First-principles data

crystal & symmetry & case & method & remark & result \\
\hline
Ni$_7$Pt$_5$ (001) & #12 & 5.5 Å thick layer & PBEsol & - & density of states N(E) averaged over approximately E$_F$ ± 0.2 eV 1.673 states/eV per atom; spin polarisation near the Fermi level -54.19 %; maximum local spin moment 0.852 Bohr magnetons \\
Pd$_6$Ca$_2$Sb & #12 & substitutional Co impurity at the Pd site (10-fold site), site fraction 1/24 & PBEsol & - & substitution energy E$_{sub}$ 1.20 eV \\
LiBa5Nb4O15 & R-3m & neutral O vacancy (site 2 of 3), 25-atom cell, from the pure elements & r2SCAN+rVV10 & - & energy of formation 6.07 eV \\
GaCuPt$_2$Sr (100) & #119 & 4.2 Å thick layer & PBEsol+SOC & - & workfunction 3.90 eV \\
Ti3Nb2Al2 & R-3m & - & r²SCAN & - & volume 17.0 A^3/atom \\
ZrTeS$_4$ & - & substitutional Nb impurity at the Te site in a sheet, site fraction 1/6 & HSE06 & doubtful & calculated width of the largest electronic gap close to E$_F$ 1.130 eV; calculated energy of the lowest unoccupied state relative to the highest occupied state 1.130 eV \\
ordered Cd$_{0.5}$Hg$_{0.5}$S & #160 & substitutional Cu impurity at the Hg site, site fraction 1/7 & r²SCAN & - & unit-cell edge length a 4.138 angstrom; c-axis length 20.29 angstrom; ⟨d$_{NN}$⟩ (dopant site, 4-fold coordination) 2.300 angstrom; volume change per atom -2.913 % \\
W$_5$Ta$_4$ & #139 & substitutional vanadium impurity at the W site (next to 8 W), site fraction 1/15 & HSE12s & - & density of states N(E) averaged over approximately E$_F$ ± 0.4 eV 0.653 states/eV per atom \\
In$_5$AgCa$_2$ & #139 & - & LDA & - & density of states N(E) averaged over approximately E$_F$ ± 0.4 eV 0.488 states/eV per atom \\
Si$_4$AsN$_3$O$_2$ & #1 & - & PBEsol & - & optical absorption threshold at 10 per micron 3.948 eV; spectral reflectance at 589 nm 15.94 %; 589 nm refractive index 2.329; 589 nm extinction coefficient 0.000; 193 nm refractive index 2.295; 193 nm extinction coefficient 1.321 \\
RhNbSi & #62 & neutral antisite Si on the Rh sublattice, 24 atoms per supercell, pure elements as reference & r2SCAN+SOC & doubtful: it includes the strain energy of another functional's geometry & energy of formation 2.03 eV \\
Bi$_3$Ti$_4$Sb & #146 & - & MS2 & - & calculated E$_g$ 0.00 eV \\
Sr2Mg4SnGe3 & P-4m2 & neutral Mg vacancy (site 3 of 3), 30-atom cell & HSE06 & - & density of states N(E) averaged over approximately E$_F$ ± 0.4 eV 0.264 states/eV per atom \\
Cd$_2$MgSeTe$_2$ & #5 & neutral Li interstitial, 24 atoms per supercell, pure elements as reference & MS0 & doubtful: it includes the strain energy of another functional's geometry & energy of formation 0.17 eV \\
Pt$_2$Nb$_3$Ti$_4$ (10$\bar{1}$0) & #164 & 7.7 Å thick layer & PBEsol & - & workfunction 3.95 eV \\
Cu$_2$SiSe$_4$ (101) & #121 & 9.5 Å thick layer & PBEsol & - & density of states N(E) averaged over approximately E$_F$ ± 0.2 eV 0.676 states/eV per atom \\
Ga$_5$In$_2$P$_3$Sb$_4$ & #8 & substitutional Te impurity at the P site (next to 4 In), site fraction 1/9 & SevenNet-0 (machine-learned potential) & - & substitution energy E$_{sub}$ -0.13 eV \\
SnGeS3 & P21/c & Bi substituting for S (site 2 of 3), 1 in 24 & r2SCAN+rVV10 & - & total spin magnetic moment of the cell 1 Bohr magnetons; maximum local spin moment 0.222 Bohr magnetons \\
LaPdSb2 & - & (100) film, about 9 Å thick & HSE06 & - & calculated E$_g$ 0.00 eV \\
Zr$_5$Te$_6$ & #164 & substitutional Cl impurity at the Te site (site 1 of 3), site fraction 1/18 & HSE06 & - & density of states N(E) averaged over approximately E$_F$ ± 0.4 eV 0.411 states/eV per atom \\
K3CrH6 & Fm-3m & (110) surface, 11.9 Å film & HSE06 & - & maximum local spin moment 2.408 Bohr magnetons \\
Mg$_3$BN$_3$ (110) & #123 & 4.4 Å thick layer & optB88-vdW & doubtful: it includes the strain energy of another functional's geometry & surface energy γ 0.90 J/m^2 \\
Ga$_3$BN$_2$P$_2$ (11$\bar{2}$0) & #156 & 5.0 Å thick layer & HSE06 & - & E$_{vac}$ − E$_{VBM}$ 5.84 eV \\
Nb$_2$CSe$_2$ & #166 & - & PET-OMat-S (machine-learned potential) & doubtful: it includes the strain energy of another functional's geometry & ΔH$_f$ -0.77 eV per atom \\